Simulation summary

## Sn$_7$Pt$_2$Ca$_3$ (Cmmm)
r²SCAN results
interband part of Im ε(ω) at a photon energy of 0.5 eV: 68
interband part of Im ε(ω) at a photon energy of 0.75 eV: 38
interband part of Im ε(ω) at a photon energy of 1 eV: 29
interband part of Im ε(ω) at a photon energy of 1.25 eV: 27
interband part of Im ε(ω) at a photon energy of 1.5 eV: 26
interband part of Im ε(ω) at a photon energy of 2 eV: 17

## NaAg$_2$HF$_4$ (Fmm2)
r²SCAN results
formation energy from the elements: -1.7 eV atom⁻¹

## MnBa$_3$Ge$_2$O$_8$ (P$\bar{3}$m1)
r²SCAN+U results
band gap pressure coefficient: 1.8 meV/GPa
calculated band-gap deformation potential dE_g/d ln V: -0.17 eV
calculated direct-gap volume deformation potential a$_V$: 0.16 eV
logarithmic derivative of the magnetic moment with respect to volume: 0.02
modulus of hydrostatic compression: 91.2 GPa

## C7H4BrNO3 (P21/c)
r²SCAN+rVV10 results
conduction-band effective mass: 6.50 m0

## BiSc$_3$P$_2$ (P6$_3$/mmc)
HSE results
calculated bandgap: 0.0 eV

## Al$_4$Ti$_8$C$_3$O (P$\bar{3}$m1)
r²SCAN results
average volume per atom: 14 Å³ per atom

## ZrN$_2$I$_4$ (P$\bar{1}$)
r²SCAN+rVV10 results
shortest N–N distance: 1.10 Å
distance between the nearest zirconium and iodine atoms: 2.77 Å

## Ca$_2$BaSe$_3$ (P$\bar{3}$m1)
r²SCAN+rVV10 results
formation energy from the elements: -2.3 eV atom⁻¹

## NaCe5Te8 (I-4)
r²SCAN+rVV10 results
net magnetization: 0.1 μ_B/atom

## Ag3Al4 (C2/m)
r²SCAN results
rigidity modulus: 34.5 GPa
Young's modulus of elasticity: 92.9 GPa
Poisson's ratio (μ): 0.34
density: 6.24 g/cm³
modulus of hydrostatic compression: 98.8 GPa
A^U: 1.3

## CoMgTeO$_6$ (P$\bar{3}$1c)
r²SCAN+U results
conduction-band effective mass: 6.70 m0

## Co$_9$ZrSc$_2$ (R$\bar{3}$m)
r²SCAN results
magnetisation μ$_{0M}$: 0.88 T
spin polarization ratio at the Fermi level: -56 %

## Ti$_{10}$Si$_3$Sb$_3$ (P$\bar{6}$2m)
r²SCAN results
bulk resistivity times mean free path along the axis where the product is largest: 44.5 ×10⁻¹⁶ Ω m²

## C$_{16}$H$_{12}$Ca$_3$N$_2$O$_{16}$ (P$\bar{1}$)
r²SCAN+rVV10 results
conduction-band effective mass: 5.90 m0

## PuTl$_2$I$_2$Br$_4$ (Immm)
r²SCAN+rVV10 shifted to the HSE06 gap results
static index of refraction (electronic only): 2.18
ion-clamped dielectric constant: 4.77
RI at 589 nm: 2.36
birefringence Δn at long wavelengths: 0.088
optical birefringence at 589 nm: 0.255
threshold energy for direct absorption of 1 per micrometer: 1.65 eV

## Au$_7$Cu$_2$ (P$\bar{3}$1m)
r²SCAN results
second-order elastic constant C$_{11}$: 185 GPa
second-order elastic constant C$_{12}$: 138 GPa
second-order elastic constant C$_{13}$: 131 GPa
second-order elastic constant C$_{33}$: 204 GPa
second-order elastic constant C$_{44}$: 27.9 GPa
second-order elastic constant C$_{15}$: 12.1 GPa